Simulation summary

Compound  Symmetry  Theory  Result
HfCrAs  P-62m  r2SCAN meta-GGA  density ρ 11.01 g/cm³; average nearest-neighbour interatomic distance 2.556 angstrom; lattice parameter a 6.799 angstrom; unit-cell parameter c 3.453 angstrom; avg. distance from As to its 6 NNs 2.573 angstrom
monoclinic Sr2Ca2Si3GeN4  Pm  DFT (PBEsol)  density ρ 4.055 g/cm³; average nearest-neighbour interatomic distance 1.997 angstrom; lattice parameter a 7.176 angstrom; b 3.648 angstrom; unit-cell parameter c 7.327 angstrom; lattice angle β of the conventional cell 90.09 degrees
monoclinic NaLi2Ca6N3Te3  C2/m  HSE06 hybrid DFT  density ρ 3.718 g/cm³; average nearest-neighbour interatomic distance 2.482 angstrom; lattice parameter a 11.21 angstrom; b 6.876 angstrom; unit-cell parameter c 8.170 angstrom; lattice angle β of the conventional cell 95.18 degrees
Sn3SiS6  R3  rev-vdW-DF2  density ρ 4.086 g/cm³; average nearest-neighbour interatomic distance 2.435 angstrom; lattice parameter a 6.421 angstrom; unit-cell parameter c 19.69 angstrom; avg. distance from Si to its 3 NNs 2.321 angstrom; avg. distance from Sn to its 3 NNs 2.664 angstrom
monoclinic CuAuAg3 intermetallic  C2/c  r2SCAN meta-GGA  density ρ 11.92 g/cm³; average nearest-neighbour interatomic distance 2.787 angstrom; lattice parameter a 4.960 angstrom; b 14.12 angstrom; unit-cell parameter c 4.966 angstrom; lattice angle β of the conventional cell 110.7 degrees
monoclinic Ti6AsPO  Cm  r2SCAN meta-GGA  density ρ 5.325 g/cm³; average nearest-neighbour interatomic distance 2.292 angstrom; lattice parameter a 9.899 angstrom; b 3.313 angstrom; unit-cell parameter c 7.781 angstrom; lattice angle β of the conventional cell 91.17 degrees
monoclinic TaNb3SeS11  Pm  r2SCAN+D3(BJ)  density ρ 4.902 g/cm³; average nearest-neighbour interatomic distance 2.453 angstrom; lattice parameter a 9.447 angstrom; b 3.386 angstrom; unit-cell parameter c 9.830 angstrom; lattice angle β of the conventional cell 106.2 degrees
W2SiGe3  Amm2  r2SCAN meta-GGA  density ρ 11.35 g/cm³; average nearest-neighbour interatomic distance 2.637 angstrom; lattice parameter a 4.315 angstrom; b 3.281 angstrom; unit-cell parameter c 12.68 angstrom; avg. distance from Si to its 10 NNs 2.704 angstrom
monoclinic La4PdPSe2  P2/m  r2SCAN meta-GGA  density ρ 6.228 g/cm³; average nearest-neighbour interatomic distance 3.010 angstrom; lattice parameter a 7.469 angstrom; b 4.272 angstrom; unit-cell parameter c 7.501 angstrom; lattice angle β of the conventional cell 108.6 degrees
monoclinic tin tungsten selenide (SnWSe4)  P2/m  r2SCAN+rVV10  density ρ 7.092 g/cm³; average nearest-neighbour interatomic distance 2.565 angstrom; avg. distance from Sn to its 6 NNs 2.757 angstrom; avg. distance from W to its 6 NNs 2.545 angstrom
BaSrAgSbO6  I-4  r2SCAN meta-GGA  density ρ 6.517 g/cm³; average nearest-neighbour interatomic distance 2.136 angstrom; lattice parameter a 5.545 angstrom; unit-cell parameter c 9.126 angstrom; avg. distance from Ba to its 8 NNs 2.802 angstrom; avg. distance from Sr to its 8 NNs 2.713 angstrom
La2NiPdZn  Cm  DFT (PBEsol)  density ρ 8.095 g/cm³; average nearest-neighbour interatomic distance 2.727 angstrom; avg. distance from Ni to its 10 NNs 2.895 angstrom; avg. distance from Pd to its 10 NNs 2.912 angstrom
orthorhombic francium arsenide (Fr2As3)  Fmmm  HSE06 hybrid DFT  density ρ 5.199 g/cm³; average nearest-neighbour interatomic distance 2.965 angstrom; lattice parameter a 9.974 angstrom; b 10.69 angstrom; unit-cell parameter c 16.07 angstrom; avg. distance from As to its 2 NNs 2.380 angstrom
orthorhombic Cu4Mg2SiGeSe8  Amm2  HSE06 hybrid DFT  density ρ 4.772 g/cm³; average nearest-neighbour interatomic distance 2.389 angstrom; lattice parameter a 8.082 angstrom; b 8.078 angstrom; unit-cell parameter c 11.04 angstrom; avg. distance from Se to its 4 NNs 2.450 angstrom
orthorhombic Ru2CoNiAl4 intermetallic  Cmmm  r2SCAN meta-GGA  density ρ 7.146 g/cm³; average nearest-neighbour interatomic distance 2.517 angstrom; avg. distance from Co to its 8 NNs 2.515 angstrom; avg. distance from Ni to its 8 NNs 2.541 angstrom
Cu3AgBi2O6  P21/c  DFT (PBEsol)  density ρ 8.283 g/cm³; average nearest-neighbour interatomic distance 1.993 angstrom; lattice parameter a 5.838 angstrom; b 6.101 angstrom; unit-cell parameter c 10.81 angstrom; lattice angle β of the conventional cell 122.2 degrees
orthorhombic Hf5TiCo4Li6 intermetallic  Amm2  r2SCAN meta-GGA  density ρ 7.731 g/cm³; average nearest-neighbour interatomic distance 2.543 angstrom; lattice parameter a 6.144 angstrom; b 12.13 angstrom; unit-cell parameter c 7.020 angstrom; avg. distance from Hf to its 12 NNs 2.889 angstrom
monoclinic Mg4Se2IBr3  Cm  r2SCAN+D3(BJ)  density ρ 4.099 g/cm³; average nearest-neighbour interatomic distance 2.701 angstrom; lattice parameter a 20.46 angstrom; b 3.884 angstrom; unit-cell parameter c 6.708 angstrom; lattice angle β of the conventional cell 109.1 degrees
monoclinic MnCo2Ni12 intermetallic  C2/m  r2SCAN meta-GGA  density ρ 9.042 g/cm³; average nearest-neighbour interatomic distance 2.462 angstrom; lattice parameter a 4.283 angstrom; b 7.418 angstrom; unit-cell parameter c 10.24 angstrom; lattice angle β of the conventional cell 98.01 degrees
K2Rb2CdP2  R3m  r2SCAN meta-GGA  density ρ 2.613 g/cm³; average nearest-neighbour interatomic distance 2.964 angstrom; lattice parameter a 5.828 angstrom; unit-cell parameter c 27.46 angstrom; avg. distance from Rb to its 9 NNs 3.699 angstrom; avg. distance from K to its 9 NNs 3.703 angstrom
Rh2AlGa  P21  r2SCAN meta-GGA  density ρ 9.059 g/cm³; average nearest-neighbour interatomic distance 2.510 angstrom; avg. distance from Al to its 13 NNs 2.756 angstrom; avg. distance from Ga to its 13 NNs 2.762 angstrom
orthorhombic K2V2HF3Cl4  Fmmm  DFT (PBEsol)  density ρ 2.737 g/cm³; average nearest-neighbour interatomic distance 2.238 angstrom; lattice parameter a 7.519 angstrom; b 7.631 angstrom; unit-cell parameter c 16.07 angstrom; avg. distance from F to its 2 NNs 1.920 angstrom
monoclinic beryllium zinc mercury sulfide (Be2ZnHgS4)  Pm  DFT (PBEsol)  density ρ 4.831 g/cm³; average nearest-neighbour interatomic distance 2.169 angstrom; lattice parameter a 5.230 angstrom; b 3.638 angstrom; unit-cell parameter c 7.446 angstrom; lattice angle β of the conventional cell 90.08 degrees
HfNiSiGe  Pm  DFT (PBEsol)  density ρ 9.482 g/cm³; average nearest-neighbour interatomic distance 2.374 angstrom; avg. distance from Si to its 3 NNs 2.301 angstrom; avg. distance from Ge to its 3 NNs 2.311 angstrom